{"compound": "Ba3InSb3", "space_group": "Cmce", "method": "r²SCAN+rVV10", "formation energy per atom [eV per atom]": -1.12}
{"compound": "Mg2SnI6", "space_group": "R3m", "method": "r²SCAN+rVV10", "formation energy per atom [eV per atom]": -0.98}
{"compound": "K2(NO2)Br", "space_group": "Pbca", "method": "r²SCAN+rVV10", "formation energy per atom [eV per atom]": -1.33}
{"compound": "Re3Pt4", "space_group": "P63/m", "method": "r²SCAN", "formation energy per atom [eV per atom]": -0.12}
{"compound": "LaCu15CdZn8Ge7S32", "space_group": "P-4", "method": "r²SCAN", "formation energy per atom [eV per atom]": -0.62}
{"compound": "Pd4Cu3Al9", "space_group": "P-3m1", "method": "r²SCAN", "formation energy per atom [eV per atom]": -0.57}
{"compound": "Sr5Sn3", "space_group": "I4/mcm", "method": "r²SCAN", "formation energy per atom [eV per atom]": -0.76}
{"compound": "Si5Se", "space_group": "Cmcm", "method": "r²SCAN+rVV10", "formation energy per atom [eV per atom]": -0.09}
{"compound": "Ca27Po2S25", "space_group": "Immm", "method": "r²SCAN", "formation energy per atom [eV per atom]": -2.37}
{"compound": "LaPt3Be2", "space_group": "Cmmm", "method": "r²SCAN", "formation energy per atom [eV per atom]": -0.85}
{"compound": "LiBa24N8F23", "space_group": "Cm", "method": "r²SCANh", "formation energy per atom [eV per atom]": -2.77}
{"compound": "Ni5Pt3", "space_group": "Cmmm", "method": "r²SCAN", "formation energy per atom [eV per atom]": -0.10}
{"compound": "Mg24Zn4CrV3O32", "space_group": "Fmmm", "method": "r²SCAN+U", "formation energy per atom [eV per atom]": -2.73}
{"compound": "Cd4ZnSe5", "space_group": "R3m", "method": "r²SCAN+rVV10", "formation energy per atom [eV per atom]": -0.73}
{"compound": "Sc2S3", "space_group": "P21/m", "method": "r²SCAN+rVV10", "formation energy per atom [eV per atom]": -2.14, "measured": "Sc2S3 (Fddd): formation enthalpy = -1171.5 kJ/mol (298 K)"}
{"compound": "Bi2Zn2Sb4Te4Se2S5", "space_group": "P-3m1", "method": "r²SCAN+rVV10", "formation energy per atom [eV per atom]": -0.37}